Computed values

According to r²SCAN with HSE06 band edges, Ti vacancy in Hf3TiO8 (P-1) (remark: further charges may be stable) has a zero-phonon transition energy for electron capture by the q = -3 defect of 2.61 eV, a Franck–Condon shift for electron capture at charge -3 of 1.34 eV, an average phonon energy ⟨ħω⟩ for electron trapping at a defect of charge -3 of 54 meV, a Huang–Rhys factor (lower bound) for electron capture in the -3 charge state of 24.9, a classical barrier for electron capture by multiphonon emission at a center of charge -3 of 0.30 eV and a peak photon energy emitted if electron capture by the -3 charge state is radiative of 1.27 eV. According to r²SCAN with HSE06 band edges, Li on the Ca site in calcium indium oxide (CaIn2O4) (Fd-3m, No. 227) (remark: further charges may be stable) has an unpaired electron number in the q = 0 state of 1 and an unpaired electron number in the q = -1 state of 0.00.